Hf(C₅H₇O₂)(OH)(H₂O)₄²⁺ (aq), pentagonal bipyramidal, singlet, ligand bound by 2 carbonyl O; ligand, in any protonation state: acetylacetonate
functional: ωB97M-V/SMD//B3LYP-D4 with no outer waters
lowest Wiberg bond order from Hf to the ligand's carbonyl O: 0.53
highest Wiberg bond order from Hf to the ligand's carbonyl O: 0.55
Hf-OH bond order (Wiberg): 1.07
Hf–Ow Wiberg bond index (min): 0.34
max. WBI(Hf–OH2): 0.38

Al-terminated NiAl(100) with an adlayer of C atoms, 1.0 nm² cell
functional: rev-vdW-DF2
eΦ at an adsorbate coverage of 8.0 per nm²: 4.32 eV
average QTAIM (Bader) charge per adsorbate at 8.0 nm⁻²: -2.57 e
eΦ at an adsorbate coverage of 12.1 per nm²: 4.26 eV
average QTAIM (Bader) charge per adsorbate at 12.1 nm⁻²: -2.23 e